| Compound | Space group | Functional | Result |
|---|---|---|---|
| Ba₂ScIrO₆ | Fm3̄m, no. 225 | DFT-r2SCAN | Ba 5p PDOS per atom integrated over occupied states 5.9; barycentre of the filled part of the Ba 5p band referenced to the Fermi energy -11.71 eV; Sc 3d PDOS per atom integrated over occupied states 1.3; barycentre of the filled part of the Sc 3d band referenced to the Fermi energy -3.95 eV; Ir 5d PDOS per atom integrated over occupied states 6.4; barycentre of the filled part of the Ir 5d band referenced to the Fermi energy -4.66 eV |
| WCoP | P2₁/m, no. 11 | DFT-r2SCAN | W 5d partial density of states at the Fermi level per eV per W atom 0.52; Co 3d partial density of states at the Fermi level per eV per Co atom 0.53; P 3p partial density of states at the Fermi level per eV per P atom 0.057 |